{"compound": "potassium uranium ruthenium oxide K2URuO6", "space_group": "#225", "method": "HSE06", "calculated least direct gap [eV]": 1.33}
{"compound": "GeAs2-type SiP2", "method": "r2SCAN+rVV10 shifted to the HSE06 gap", "calculated onset above band gap [eV]": 0.32, "onset of direct absorption at 10 per μm [eV]": 3.10, "direct absorption at 589 nm [per μm]": 0.48, "efficiency of an ideal solar cell 0.5 μm thick by direct absorption [%]": 16.3}